[r²SCAN ΔSCF on r²SCAN+rVV10 geometries] fluorinated wurtzite ZnO(10-10) with 11.9 F per nm², surface Zn atom (bonded to O and F, and to C of the adsorbate; 0.1 Å below the adsorbate-free surface's top heavy atom) beside reacted InMe3 (split into C2H6In (on F and O) and CH3 (on Zn)), adsorbed at an areal density of 0.75/nm² (remark: its lab check passed, but had no case like this; the surface is metastable, as it has a lower form; other products may be lower): binding energy offset of the zinc 2p3/2 photoemission peak from the substrate's own peak = 0.64 eV, Zn 2p3/2 core-level shift excluding final-state screening, relative to the same line of the substrate = 0.39 eV, ΔBE_final(Zn 2p3/2) vs. substrate peak = 0.25 eV